DFT results

Crystal & Space group & Case & Functional & Remark & Result \\
\hline
SnSi3O8 & C2/m & - & PBE & - & unit-cell parameter a 8.688 Å; length of lattice vector b 5.717 Å; lattice parameter c 4.408 Å; crystallographic density D_x 5.023 g cm⁻³; mean nearest-neighbor separation 1.822 Å; cell angle beta (conventional cell) 91.63 ° \\
TaNbW2C4 & P2/m & -1% biaxial strain in the (100) plane & PET-OMat-S (machine-learned potential) & - & cell volume per atom 10.8 A^3/atom \\
Cu2CoSnS4 & C2 & - & PBE & - & maximum local spin moment 2.056 μB \\
Sn5Ge11 & Pm & -0.8% biaxial strain in the (001) plane & HSE06 & doubtful: the step to a band edge, which was taken from another method's bands, may not hold here & theoretical energy band gap 0.00 eV \\